gaseous Ga(AsH3)⁺, singlet, cation of: (arsine)gallium by ωB97X-D3(BJ) => net Hirshfeld charge on the Ga atom 0.65 e, Hirshfeld charge on the arsine ligand 0.35 e
gaseous GaCl2(OSiH3), name: dichloro(siloxo)gallium by ωB97X-D3(BJ) => net Hirshfeld charge on the Ga atom 0.61 e, Hirshfeld net atomic charge on each chlorine -0.18 e, Hirshfeld charge on the siloxo ligand -0.26 e
gaseous GaH(NMe3)⁺, doublet, cation of: hydrido(trimethylamine)gallium by ωB97X-D3(BJ) => net Hirshfeld charge on the Ga atom 0.54 e, q_Hirshfeld(terminal H on central Ga) -0.06 e, Hirshfeld charge on the trimethylamine ligand 0.52 e, Ga Hirshfeld spin population 0.72, Hirshfeld spin population on the terminal H atom bonded to the central Ga 0.17, Hirshfeld spin population on the trimethylamine ligand 0.11
gaseous GaH2(NiPr2), name: (diisopropylamido)dihydridogallium by ωB97X-D3(BJ) => net Hirshfeld charge on the Ga atom 0.40 e, Hirshfeld charge on each terminal H atom bonded to the central Ga -0.13 e, Hirshfeld charge on the diisopropylamido ligand -0.14 e
gaseous GaCl3(NHMe2), name: trichloro(dimethylamine)gallium by ωB97X-D3(BJ) => net Hirshfeld charge on the Ga atom 0.40 e, Hirshfeld net atomic charge on each chlorine -0.24 e, Hirshfeld charge on the dimethylamine ligand 0.34 e
gaseous Ga(OMe), name: methoxogallium by ωB97X-D3(BJ) => net Hirshfeld charge on the Ga atom 0.29 e, methoxo ligand charge (Hirshfeld) -0.29 e
gaseous GaBr3(SMe2)⁻, doublet, in loosely held pieces, anion of: tribromo(dimethyl sulfide)gallium by ωB97X-D3(BJ) => net Hirshfeld charge on the Ga atom 0.12 e, lowest Br Hirshfeld atomic charge -0.36 e, maximum Hirshfeld atomic charge q_max(Br) -0.33 e, Ga Hirshfeld spin population 0.62, Hirshfeld spin density on each bromine atom 0.12
gaseous Ga(allyl)Me⁻, singlet, anion of: (allyl)(methyl)gallium by ωB97X-D3(BJ) => net Hirshfeld charge on the Ga atom -0.13 e, Hirshfeld charge of the allyl group -0.50 e, charge on the methyl ligand from Hirshfeld population analysis -0.37 e
gaseous GaCl(OEt), name: chloro(ethoxo)gallium by ωB97X-D3(BJ) => net Hirshfeld charge on the Ga atom 0.44 e, net Hirshfeld charge on the Cl atom -0.23 e, net charge on the OC2H5 ligand from Hirshfeld population analysis -0.21 e, Ga Hirshfeld spin population 0.68, Cl Hirshfeld spin population 0.14, Hirshfeld spin on the OEt group 0.17
gaseous GaCpMe2⁺, doublet, cation of: (cyclopentadienyl)dimethylgallium by ωB97X-D3(BJ) => net Hirshfeld charge on the Ga atom 0.61 e, net Hirshfeld charge on the C₅H₅ ligand 0.49 e, Hirshfeld fragment charge per coordinated methyl group -0.04 e, Ga Hirshfeld spin population 0.02, Hirshfeld spin population on the Cp ligand 0.97, Hirshfeld N_α − N_β for each methyl ligand 0
gaseous GaCl2(OCH2CF3)⁺, doublet, cation of: dichloro(2,2,2-trifluoroethoxo)gallium by ωB97X-D3(BJ) => net Hirshfeld charge on the Ga atom 0.61 e, Hirshfeld net atomic charge on each chlorine -0.06 e, Hirshfeld charge on the 2,2,2-trifluoroethoxo ligand 0.52 e, Ga Hirshfeld spin population 0.01, Hirshfeld spin density on each chlorine atom 0.01, Hirshfeld spin population on the 2,2,2-trifluoroethoxo ligand 0.97
gaseous GaH(OMe)2⁺, doublet, rearranged, cation of: hydridodimethoxogallium by ωB97X-D3(BJ) => net Hirshfeld charge on the Ga atom 0.79 e, Ga Hirshfeld spin population 0.03
gaseous GaS, name: gallium monosulfide by ωB97X-D3(BJ) => net Hirshfeld charge on the Ga atom 0.35 e, net Hirshfeld charge on the S atom -0.35 e, Ga Hirshfeld spin population 0.58, S Hirshfeld spin population 0.41
gaseous GaH2Ph, name: dihydrido(phenyl)gallium by ωB97X-D3(BJ) => net Hirshfeld charge on the Ga atom 0.42 e, Hirshfeld charge on each terminal H atom bonded to the central Ga -0.14 e, Hirshfeld charge on the phenyl ligand -0.15 e
gaseous Ga(O)H⁺, doublet, cation of: hydridooxogallium by ωB97X-D3(BJ) => net Hirshfeld charge on the Ga atom 1.05 e, net Hirshfeld charge on the O atom -0.10 e, net Hirshfeld charge on the H atom 0.05 e, Ga Hirshfeld spin population 0.06, O Hirshfeld spin population 0.95, H Hirshfeld spin population -0.01
gaseous GaMe2(GeH3), name: (germyl)dimethylgallium by ωB97X-D3(BJ) => net Hirshfeld charge on the Ga atom 0.44 e, Hirshfeld fragment charge per coordinated methyl group -0.16 e, Hirshfeld charge on the germyl ligand -0.12 e
gaseous Ga(allyl)Me⁺, singlet, cation of: (allyl)(methyl)gallium by ωB97X-D3(BJ) => net Hirshfeld charge on the Ga atom 0.77 e, Hirshfeld charge of the allyl group 0.17 e, charge on the methyl ligand from Hirshfeld population analysis 0.06 e
gaseous GaBr3⁻, doublet, anion of: gallium tribromide by ωB97X-D3(BJ) => net Hirshfeld charge on the Ga atom 0.10 e, Hirshfeld net atomic charge on each bromine -0.37 e, Ga Hirshfeld spin population 0.64, Hirshfeld spin density on each bromine atom 0.12
gaseous GaMe(OSiH3)⁺, singlet, cation of: methyl(siloxo)gallium by ωB97X-D3(BJ) => net Hirshfeld charge on the Ga atom 0.94 e, charge on the methyl ligand from Hirshfeld population analysis 0.13 e, Hirshfeld charge on the siloxo ligand -0.07 e
gaseous GaF, name: gallium monofluoride by ωB97X-D3(BJ) => net Hirshfeld charge on the Ga atom 0.35 e, net Hirshfeld charge on the F atom -0.35 e
gaseous Ga(NEtMe)2⁻, singlet, anion of: bis(ethylmethylamido)gallium by ωB97X-D3(BJ) => net Hirshfeld charge on the Ga atom -0.07 e, least positive Hirshfeld charge on one ethylmethylamido ligand -0.47 e, most positive Hirshfeld charge on one ethylmethylamido ligand -0.46 e
gaseous GaEt2Cl, name: chlorodiethylgallium by ωB97X-D3(BJ) => net Hirshfeld charge on the Ga atom 0.51 e, charge per ethyl group (Hirshfeld) -0.12 e, net Hirshfeld charge on the Cl atom -0.27 e
gaseous GaHCl⁻, singlet, anion of: chlorohydridogallium by ωB97X-D3(BJ) => net Hirshfeld charge on the Ga atom -0.23 e, net Hirshfeld charge on the H atom -0.27 e, net Hirshfeld charge on the Cl atom -0.50 e
gaseous Ga(NMe2)2, name: bis(dimethylamido)gallium by ωB97X-D3(BJ) => net Hirshfeld charge on the Ga atom 0.35 e, Hirshfeld group charge per coordinated dimethylamide -0.17 e, Ga Hirshfeld spin population 0.72, spin population on each dimethylamido group from Hirshfeld partitioning 0.14
gaseous GaMe2(OCH2CF3), name: dimethyl(2,2,2-trifluoroethoxo)gallium by ωB97X-D3(BJ) => net Hirshfeld charge on the Ga atom 0.56 e, Hirshfeld fragment charge per coordinated methyl group -0.14 e, Hirshfeld charge on the 2,2,2-trifluoroethoxo ligand -0.30 e
gaseous GaBr3(thf)⁺, doublet, cation of: tribromo(tetrahydrofuran)gallium by ωB97X-D3(BJ) => net Hirshfeld charge on the Ga atom 0.45 e, lowest Br Hirshfeld atomic charge -0.07 e, maximum Hirshfeld atomic charge q_max(Br) 0.09 e, Hirshfeld charge on the tetrahydrofuran ligand 0.43 e, Ga Hirshfeld spin population 0.01, lowest Hirshfeld spin population among the bromine atoms 0.00
gaseous GaMe(OH)⁺, singlet, cation of: hydroxo(methyl)gallium by ωB97X-D3(BJ) => net Hirshfeld charge on the Ga atom 0.95 e, charge on the methyl ligand from Hirshfeld population analysis 0.14 e, Hirshfeld charge on the OH ligand -0.09 e
gaseous GaF(OH)2⁻, doublet, anion of: fluorodihydroxogallium by ωB97X-D3(BJ) => net Hirshfeld charge on the Ga atom 0.20 e, net Hirshfeld charge on the F atom -0.43 e, Hirshfeld group charge of each hydroxido ligand -0.39 e, Ga Hirshfeld spin population 0.76, F Hirshfeld spin population 0.07, Hirshfeld spin population per hydroxo ligand 0.08
gaseous GaOBr⁺, doublet, cation of: bromooxogallium by ωB97X-D3(BJ) => net Hirshfeld charge on the Ga atom 0.94 e, net Hirshfeld charge on the O atom -0.09 e, net Hirshfeld charge on the Br atom 0.16 e, Ga Hirshfeld spin population 0.05, O Hirshfeld spin population 0.95, Br Hirshfeld spin population 0.00
gaseous GaMe2(iPr), name: isopropyldimethylgallium by ωB97X-D3(BJ) => net Hirshfeld charge on the Ga atom 0.51 e, Hirshfeld fragment charge per coordinated methyl group -0.17 e, isopropyl Hirshfeld charge -0.16 e
gaseous GaH(OH)2⁺, doublet, cation of: hydridodihydroxogallium by ωB97X-D3(BJ) => net Hirshfeld charge on the Ga atom 0.86 e, q_Hirshfeld(terminal H on central Ga) 0.01 e, Hirshfeld group charge of each hydroxido ligand 0.06 e, Ga Hirshfeld spin population 0.00, Hirshfeld spin population on the terminal H atom bonded to the central Ga -0.01, Hirshfeld spin population per hydroxo ligand 0.50
gaseous GaFBr⁺, singlet, cation of: bromofluorogallium by ωB97X-D3(BJ) => net Hirshfeld charge on the Ga atom 0.99 e, net Hirshfeld charge on the F atom -0.17 e, net Hirshfeld charge on the Br atom 0.17 e